First-principles data

[ωB97X-D3(BJ)] gaseous Ru(CO)(N2), name: carbonyl(dinitrogen)ruthenium: net Hirshfeld charge on the Ru atom = 0.14 e, Hirshfeld charge of the carbonyl ligand = -0.15 e, Hirshfeld charge on the dinitrogen ligand = 0.01 e, Hirshfeld spin population on the Ru atom = 1.96, Hirshfeld spin population on the carbonyl ligand = 0.02, Hirshfeld spin population on the dinitrogen ligand = 0.02
[RPBE on rescaled r2SCAN geometries] cubic Rh (#225), suspended (100)-oriented film, 1.14 nm in thickness,, thickness: 6 atomic layers, top-side adsorbate: ordered H at 6.9 atoms/nm², temperature: 300 K, transport direction: [001] (remark: not checked against measurements): width-normalized ballistic conductance at ΔEF = -0.2 eV = 23.0 G₀/nm, width-normalized ballistic conductance at ΔEF = -0.1 eV = 21.8 G₀/nm, width-normalized ballistic conductance at ΔEF = +0.1 eV = 21.9 G₀/nm, width-normalized ballistic conductance at ΔEF = +0.2 eV = 23.7 G₀/nm
[RPBE on rescaled PBEsol geometries] TiN (Fm-3m), step along [011] on the (100) surface, unreconstructed, one layer high, from the vicinal (9 -1 1) surface with terraces 13.4 Å wide, second lowest-energy edge termination in PBEsol at midway chemical potentials, whose least coordinated atom is Ti with 3 neighbours, with 0.5 fewer N atoms per period than the crystal and its terraces would have (remark: the same calculation in r2SCAN+rVV10 missed its lab check): E_step per period (μ halfway between the pure-element limits) = 1154 meV, step energy per unit length at chemical potentials midway between the pure-element limits = 381.2 meV/Å, E_step per period (Ti-rich, μ_Ti = μ of pure Ti) = 387 meV, E_step per period (N-rich, μ_N = μ of pure N) = 1921 meV
[r2SCAN+rVV10] CO incorporated substitutionally on the selenium sublattice of a free-standing InSe monolayer (remark: the same atoms are lower as another defect; not checked against measurements): formation energy when neutral (from graphite, O2 gas and solid Se) = 1.87 eV
[hybrid DFT (HSE06)] PbZrO3 (Pbam), interstitial B (remark: this charge state isn't settled): shortest B–O separation, defect charge +3 = 1.37 Å, shortest B–O separation, defect charge +1 = 1.48 Å, shortest B–O separation, defect charge -1 = 1.47 Å
[r2SCAN+rVV10] SiMe3F adsorbed on bare Si(100), with buckled dimers (p(2×2)), coverage 0.85 per nm², reacted: split into SiC3H9 (on Si) and F (on Si), 1 Si-F bond opened (remark: this method missed its lab check; other products may be lower): reactive adsorption energy relative to the gas-phase molecule (negative = exothermic) = -2.10 eV
[r2SCAN with HSE06 band edges + a polaron self-interaction correction] cubic SrTiO3 (Pm-3m), Mo on Ti's site, in the growth that favours it most, with chemical potentials relative to the elements of -0.19 eV for Mo and -4.26 eV for Ti (remark: not checked against measurements): E_f(q = +1, EF = E_VBM) = -2.78 eV
[DFT (r2SCAN)] orthorhombic TiSi₂ (#70), silver diffusing by the vacancy mechanism, substitutional on the Si site, paired with V_Si, lattice parameters a < b < c (remark: this method missed its lab check): extrinsic diffusion activation energy (fixed vacancy concentration) = 0.40 eV
[ωB97M-V/SMD//B3LYP-D4] second intermediate (Int2) for HF₂⁻ attack on Si(NH₂)₃-CH₂SiH₃ (a cluster representing SiCN) leading to Si–C bond rupture in water, 3 further explicit waters, etchant at 1 mol/L, associative path; at this point: adduct: Wiberg bond index of the Si–C bond to the leaving group = 0.68, partial charge on the central Si from IAO population analysis = 1.69 e, leaving-carbon IAO charge = -1.09 e
[RPBE] O at the coincidence interface of Cu(111) with O-terminated α-Al2O3(0001), A = 0.72 nm² per solute, coincidence lattice of 13:4 surface meshes, azimuthal rotation 13.9°, Al₂O₃ strained by -4.2% and -4.2% (remark: the same calculation in r2SCAN missed its lab check; an idealized interface, with no sites tried inside the Al2O3; the host has moments that may be an artifact; the conductor would break within itself first; the fracture surfaces are metastable; the bare oxygen-rich face may have a lower form): change in Griffith work of interfacial separation per solute atom (Rice-Wang, negative if embrittling), solute on the copper fracture surface = -1.13 eV
[DFT (PBEsol)] Cl substituting for W at the coincidence interface of tetragonal WSi2(110) with Si-terminated 3C-SiC(111), one solute atom per 0.71 nm², matched at 4:9 surface cells, rotated by 0.2°, SiC strained by -1.7% and -2.5% (remark: the same calculation in r2SCAN missed its lab check; an idealized interface, with no sites tried inside the SiC; includes a transfer of charge that parted faces wouldn't have): change in Griffith work of interfacial separation per solute atom (Rice-Wang, negative if embrittling), solute on the SiC fracture surface = -4.31 eV
[DFT (r2SCAN)] interstitial H in amorphous In-Ga-Zn-O with an In:Ga:Zn atomic ratio of 1:2:1, in the -1 charge state, where hydrogen bonds to gallium at 1.70 Å and indium at 2.15 and 2.21 Å and sits 2.41 Å from the nearest oxygen (remark: a learned potential made the glass; this method's wavenumbers just missed their lab check): frequency of the highest harmonic H mode = 1445 1/cm, Bader charge of H = -0.51 e